Calculated properties

DFT (r2SCAN) predicts that La₄Ni₃Si (Pmm2) has a worst-axis resistivity scaling figure of merit ρ0 × λ of 30.3 ×10⁻¹⁶ Ω m².
DFT (r2SCAN) gives ScCu (Pnma) a worst-axis resistivity scaling figure of merit ρ0 × λ of 28.3 ×10⁻¹⁶ Ω m².
DFT (r2SCAN) gives γ-Nb₄N₃ a worst-axis resistivity scaling figure of merit ρ0 × λ of 14.6 ×10⁻¹⁶ Ω m².
DFT (r2SCAN) gives NbRh₂Au (P4/mmm) a worst-axis resistivity scaling figure of merit ρ0 × λ of 29.1 ×10⁻¹⁶ Ω m².
DFT (r2SCAN) predicts that YMnGe (Pnma) has a worst-axis resistivity scaling figure of merit ρ0 × λ of 83.0 ×10⁻¹⁶ Ω m².
DFT (r2SCAN) gives Sr₂Ga₅Ge (Cmcm) a worst-axis resistivity scaling figure of merit ρ0 × λ of 40.5 ×10⁻¹⁶ Ω m².
DFT (r2SCAN) predicts that ordered NbW₁.₅Mo₀.₅ (Cmmm) has a worst-axis resistivity scaling figure of merit ρ0 × λ of 9.58 ×10⁻¹⁶ Ω m².
DFT (r2SCAN) gives BaMg₄In₂ (R-3m) a worst-axis resistivity scaling figure of merit ρ0 × λ of 35.2 ×10⁻¹⁶ Ω m².